Computed values

AlN (aluminium nitride), biaxially strained by +2.4% in the (0001) plane | r2SCAN | strain energy: 17.23 meV per atom | average in-plane normal stress (+ tensile, − compressive): 10.61 GPa